First-principles data

| Compound | Case | Functional | Remark | Log10 of the Eyring rate per bond in s⁻¹ (160 °C, 1 mol/L of etchant) |
|---|---|---|---|---|
| Si–O bond rupture in the Si(NH₂)(OH)₂-OSiH₃ cluster model of silicon oxynitride on acid hydrolysis by H₃O⁺ in aqueous medium | 3 additional explicit water molecules, 1 M etchant, associative mechanism | ωB97M-V/C-PCM//B3LYP-D4 | this method missed its lab check; the change with temperature is unreliable; probably overstates the barrier, as another protonated group would leave first | 7.7 |